Calculated properties

* 1L CuLaP2S6 (CuInP2S6 prototype), in a form with the mobile ion in the middle plane, moved towards the phosphorus, on the polar form's lattice: DFT-PBEsol (remark: not checked against measurements) energy relative to the polar form 214.40 meV per 10-atom cell
* 1L CuSbP2S6 (CuInP2S6 prototype), in a form with the mobile ion in the middle plane, moved towards the phosphorus, on the polar form's lattice: DFT-PBEsol (remark: not checked against measurements) energy relative to the polar form 181.36 meV per 10-atom cell
* 1L CuAlP2Se6 (CuInP2S6 prototype), paraelectric phase, on the ferroelectric lattice: DFT-r2SCAN (remark: not checked against measurements) energy relative to the polar form 113.18 meV per 10-atom cell